First-principles data

Task: estimate the r2SCAN meta-GGA result for Ag2NiO2 (C2/m) (remark: the magnetic order is undecided).
Answer: total magnetic moment per atom 0.0 μB/atom

Q: What does HSEsol give for Nd2Te3 (Pnma) (remark: 4f moments left out)?
A: The total magnetic moment per atom is 0.0 μB/atom.

Task: estimate the r2SCAN meta-GGA result for K2TlVS4 (I-42m).
Answer: total magnetic moment per atom 0.0 μB/atom

Task: estimate the r2SCAN meta-GGA result for ScNi4Au (F-43m) (remark: the magnetic order is undecided).
Answer: total magnetic moment per atom 0.2 μB/atom

Q: What does r2SCAN meta-GGA give for MgZnSbN3 (Cc)?
A: The total magnetic moment per atom is 0.0 μB/atom.

Q: What does r2SCAN meta-GGA give for Ba5Fe2Po2O6 (I4/mmm)?
A: The total magnetic moment per atom is 0.0 μB/atom.

Q: What does r2SCAN meta-GGA give for TiVO3 (R-3)?
A: The total magnetic moment per atom is 0.0 μB/atom.

Task: estimate the r2SCAN+U result for NiMn2F6 (P-1).
Answer: total magnetic moment per atom 0.9 μB/atom

Task: estimate the r2SCAN+U result for NaFePdF6 (R3).
Answer: total magnetic moment per atom 0.0 μB/atom

Q: What does rev-vdW-DF2 give for ZnGeAs2 (P-4m2)?
A: The total magnetic moment per atom is 0.0 μB/atom.

Q: What does GGA-PBE give for LiBeH3 (Pnma)?
A: The total magnetic moment per atom is 0.0 μB/atom.

Q: What does r2SCAN meta-GGA give for LiMgSbO4 (C2/m)?
A: The total magnetic moment per atom is 0.0 μB/atom.

Q: What does GGA-PBE give for Ba3CrS5 (I4/mcm)?
A: The total magnetic moment per atom is 0.0 μB/atom.

Q: What does r2SCAN meta-GGA give for Ca2HgO3 (R-3m)?
A: The total magnetic moment per atom is 0.0 μB/atom.

Task: estimate the r2SCAN meta-GGA result for Cs4Cu3F10 (C2).
Answer: total magnetic moment per atom 0.2 μB/atom

Q: What does HSE06 hybrid DFT give for CsFeO2 (I-42d)?
A: The total magnetic moment per atom is 0.0 μB/atom.

Task: estimate the r2SCAN+U result for Mn2TiO5 (Cc).
Answer: total magnetic moment per atom 1.0 μB/atom

Q: What does r2SCAN meta-GGA give for Cs2LiVS4 (Fddd)?
A: The total magnetic moment per atom is 0.0 μB/atom.

Q: What does r2SCAN+rVV10 give for K2CuTaSe4 (Fddd)?
A: The total magnetic moment per atom is 0.0 μB/atom.

Task: estimate the r2SCAN meta-GGA result for Mg13TlPb5 (Pmmm).
Answer: total magnetic moment per atom 0.0 μB/atom

Task: estimate the r2SCAN meta-GGA result for Rb2PbCr2O8 (R-3m).
Answer: total magnetic moment per atom 0.0 μB/atom

Q: What does r2SCAN meta-GGA give for Y3SiTe6 (Cccm)?
A: The total magnetic moment per atom is 0.0 μB/atom.

Q: What does r2SCAN+rVV10 give for InSeBr (R3m)?
A: The total magnetic moment per atom is 0.0 μB/atom.

Q: What does r2SCAN meta-GGA give for U4Co7Si6 (Im-3m)?
A: The total magnetic moment per atom is 0.6 μB/atom.